First-principles data

Q: What does HSE06 on r2SCAN geometries give for an O atom (bonded to 3 In at 2.05 to 2.22 Å) in amorphous In-Ga-Zn oxide (In:Ga:Zn = 4:1:1) (defect-free, quenched sample 7) (remark: such values missed their lab check; a learned potential made the glass)?
A: The quadrupole coupling C_Q of ¹⁷O is 6.01 MHz.

Q: What does LAK on r2SCAN geometries give for an O atom (neighbours Ga at 1.87 Å (which has 4 O), Ga at 1.91 Å (3 O), In at 2.20 Å (6 O); 1.95 Å from the defect) at an O vacancy holding one H (charge -1; as H on metal; the missing O was bonded to 3 Ga; nearest metals Ga at 1.6 Å, Ga at 1.8 Å, Ga at 2.5 Å, Ga at 3.4 Å and Ga at 3.6 Å) in non-crystalline In-Ga oxide of metal composition In:Ga = 1:5 (remark: such values missed their lab check; a learned potential made the glass; metals trap two of the electrons, and in HSE06 such forms are almost never as stable as charge +1)?
A: The quadrupole coupling C_Q of ¹⁷O is 4.65 MHz and the field-gradient asymmetry η is 0.30.